Calculated properties

GaI2 (digallium tetraiodide) [C2], (100) surface plane, 8.2 Å thick film by DFT-PBEsol => surface energy σ 0.06 J/m2
Sr2MgZn (110) surface [P4/mmm], 13.7 Å thick film by PET-OMat-S (machine-learned potential) => surface energy σ 0.43 J/m2
AgCuAl2Te4 (100) surface [I-42m], 9.1 Å thick film by PBEsol+D3(BJ) (remark: doubtful: it includes the strain energy of another functional's geometry) => surface energy σ 1.17 J/m2
CsK2Br3 [Immm], (010) surface, 6.9 Å film by DFT-PBEsol => surface energy σ 0.09 J/m2
MgYAl4 (10-10) surface [P-3m1], 4.8 Å thick film by DFT-HSE06 (remark: doubtful: it includes the strain energy of another functional's geometry) => surface energy σ 1.03 J/m2
V3W5 (110) surface [P4/mmm], 4.4 Å thick film by DFT-HSE06 (remark: doubtful: it includes the strain energy of another functional's geometry) => surface energy σ 3.51 J/m2
RbGeF2Cl [P21/m], (010) surface, 15.0 Å film by DFT-HSE06 => surface energy σ 0.11 J/m2
Zr2TiAu (110) surface [P4/mmm], 4.4 Å thick film by vdW-DF (remark: doubtful: it includes the strain energy of another functional's geometry) => surface energy σ 1.62 J/m2